Simulation summary

Ti4InGeC2 in P-6m2, (11-20) surface, 7.7 Å film by DFT-r2SCAN => DOS within ~0.2 eV of E_F 0.554 states/eV per atom
TiCu2, (10-10) slab, ~7 Å thick by DFT-r2SCAN => DOS within ~0.2 eV of E_F 0.950 states/eV per atom
Ir3Sn4 in R-3m, (10-11) surface, 10.7 Å film by optPBE-vdW (remark: doubtful) => DOS within ~0.2 eV of E_F 0.538 states/eV per atom
Y5RhPd4 in P4/mmm, (101) surface, 6.8 Å film by r²SCAN+rVV10 => DOS within ~0.2 eV of E_F 0.627 states/eV per atom
YPtGa4 in Cmcm, orthorhombic, (110) face, film thickness 4.1 Å by DFT-PBEsol (remark: doubtful) => DOS within ~0.2 eV of E_F 0.504 states/eV per atom
VPt3Zn2 in P4/mmm, tetragonal, (110) face, film thickness 7.8 Å by DFT-PBEsol => DOS within ~0.2 eV of E_F 0.770 states/eV per atom
Ir2NiGe4 in C2/m by DFT-PBEsol => DOS within ~0.2 eV of E_F 0.360 states/eV per atom, G_VRH 53.66 GPa, aggregate Young's modulus Y (VRH) 141.3 GPa, VRH Poisson's ratio 0.317, polycrystalline longitudinal sound velocity 4.332 km/s, aggregate shear-wave velocity V_S 2.244 km/s
In2PAs in P4/mmm, tetragonal, (110) face, film thickness 5.6 Å by PBEsol+D3(BJ) (remark: doubtful) => DOS within ~0.2 eV of E_F 0.599 states/eV per atom
Ti2WAl in P4/mmm, tetragonal by r²SCAN+rVV10 => DOS within ~0.2 eV of E_F 0.545 states/eV per atom, Fermi velocity averaged over the Fermi surface 4.208 10⁵ m/s
CrRu3 in P63/mmc, hexagonal, (0001) face, film thickness 6.3 Å by DFT (LDA) => DOS within ~0.2 eV of E_F 1.155 states/eV per atom, spin polarization around the Fermi energy -13.45 %, max. atomic spin moment m_s 0.806 Bohr magnetons
RuPtNi3Al5 in P4mm, tetragonal, (110) face, film thickness 8.4 Å by DFT-PBEsol => DOS within ~0.2 eV of E_F 0.523 states/eV per atom
LuFe4Ge2 in P42/mnm, (100) surface, 10.5 Å film by DFT-PBEsol => DOS within ~0.2 eV of E_F 0.747 states/eV per atom, spin polarization around the Fermi energy -9.35 %, max. atomic spin moment m_s 2.138 Bohr magnetons
Ba2PtSi in R3m, rhombohedral, (11-20) face, film thickness 4.3 Å by r²SCAN+SOC (remark: doubtful) => DOS within ~0.2 eV of E_F 0.876 states/eV per atom
W2RuNi, (100) film, about 8 Å thick ({110} on the underlying tetragonal axes) by vdW-DF-cx => DOS within ~0.2 eV of E_F 0.820 states/eV per atom
Sr3NiAu in C2/m, monoclinic by BEEF-vdW => DOS within ~0.2 eV of E_F 0.907 states/eV per atom
CaNbRh2 in P4/mmm, tetragonal, (110) face, film thickness 8.9 Å by rev-vdW-DF2 => DOS within ~0.2 eV of E_F 0.851 states/eV per atom
Sc3As2S, (10-10) slab, approx. thickness: 10 Å, orientation: {211} (parent cubic basis) by DFT-PBEsol => DOS within ~0.2 eV of E_F 0.789 states/eV per atom
BaCu4P2 in R-3m, rhombohedral, (10-11) face, film thickness 3.4 Å by DFT-r2SCAN => DOS within ~0.2 eV of E_F 0.370 states/eV per atom
Ag4Si in P-421c by DFT-PBEsol => DOS within ~0.2 eV of E_F 0.093 states/eV per atom, G_VRH 39.70 GPa, aggregate Young's modulus Y (VRH) 105.3 GPa, elastic tensor component C11 135.6 GPa, elastic tensor component C12 83.09 GPa, elastic tensor component C13 81.21 GPa
Ag5In2Sn2 in P-1, triclinic, (010) face, film thickness 10.1 Å by DFT-r2SCAN (remark: doubtful) => DOS within ~0.2 eV of E_F 0.257 states/eV per atom
Sc3Pt4In in R-3m, rhombohedral by HSE12s => DOS within ~0.2 eV of E_F 0.382 states/eV per atom
CaFeCoC2 in I-4m2, tetragonal, (100) face, film thickness 5.1 Å by DFT-HSE06 => DOS within ~0.2 eV of E_F 0.238 states/eV per atom
Rh8In in I4/mmm, tetragonal by MVS => DOS within ~0.2 eV of E_F 1.670 states/eV per atom
Sc3Se2S in Immm, (100) surface, 7.5 Å film by DFT-HSE06 => DOS within ~0.2 eV of E_F 0.402 states/eV per atom
Sc2SbSe in P-6m2, hexagonal, (11-20) face, film thickness 7.9 Å by DFT (LDA) => DOS within ~0.2 eV of E_F 0.713 states/eV per atom
Sr2Au3Al6 in P-62m, hexagonal, (10-10) face, film thickness 6.9 Å by r²SCAN+SOC (remark: doubtful) => DOS within ~0.2 eV of E_F 0.515 states/eV per atom
Pt3Sn in P63/mmc, hexagonal by TASK => DOS within ~0.2 eV of E_F 0.478 states/eV per atom
CaCuBi in P-62m, hexagonal, (10-10) face, film thickness 12.4 Å by DFT-r2SCAN => DOS within ~0.2 eV of E_F 0.038 states/eV per atom
MoPd2 in Cmcm, orthorhombic, (100) face, film thickness 12.3 Å by DFT-r2SCAN => DOS within ~0.2 eV of E_F 0.931 states/eV per atom
Ir4Co5, (110) film, about 11 Å thick ({100} on the underlying cubic axes), with Ni for the outermost Co by DFT-HSE06 => DOS within ~0.2 eV of E_F 0.368 states/eV per atom, spin polarization around the Fermi energy 17.91 %, max. atomic spin moment m_s 2.175 Bohr magnetons
LiC6 in P6/mmm, (10-10) surface, 3.7 Å film by WC => DOS within ~0.2 eV of E_F 0.190 states/eV per atom
Cu3Ge in I4/mmm, tetragonal, (100) face, film thickness 14.7 Å by mBEEF (remark: doubtful) => DOS within ~0.2 eV of E_F 0.358 states/eV per atom